DFT results

Crystal  Symmetry  System  Theory  Result
V6TcRu  I4/mmm  (114) surface  DFT (r2SCAN)  surface energy 3.06 J/m2
SnYF7  P2_1  -  rev-vdW-DF2  energy of formation -3.32 eV/atom